Simulation summary

compound; symmetry; case; functional; remark; defect formation enthalpy ΔHf [eV]
Y2Co2Ga; P4/mbm; neutral Ga-on-Co antisite, 30-atom cell, from the pure elements; hybrid DFT (HSE06); doubtful: it includes the strain energy of another functional's geometry; -0.85
CsSrBiBr6; P312; neutral Bi-on-Br antisite defect, 27-atom supercell, referenced to the pure elements; hybrid DFT (HSE06); -; 3.54
WMn2Pt9; P4/mmm; neutral vacancy on the Pt sublattice (site 1 of 4), 24-atom supercell, referenced to the pure elements; DFT (PBEsol); -; 1.87
In8As7Sb; P-4m2; neutral Sb-on-As antisite (site 3 of 3), 32-atom cell, from the pure elements; hybrid DFT (HSE06); doubtful: it includes the strain energy of another functional's geometry; 0.36
MgZnCo4S8; F-43m; neutral S vacancy (next to 3 Co and 1 Mg), 28-atom cell, from the pure elements; mBEEF; doubtful: it includes the strain energy of another functional's geometry; 2.65
BaAlGe; P63/mmc; neutral Ge-on-Al antisite defect, 48-atom supercell, referenced to the pure elements; DFT (PBEsol); -; -0.22
ZrMo3S6Te2; P3m1; neutral vacancy on the Mo sublattice (site 3 of 3), 36-atom supercell, referenced to the pure elements; rev-vdW-DF2; -; 3.73
Ga8PAs6Sb; Pm; neutral As vacancy (site 1 of 6), 32-atom cell, from the pure elements; DFT-LDA; doubtful: it includes the strain energy of another functional's geometry; 2.93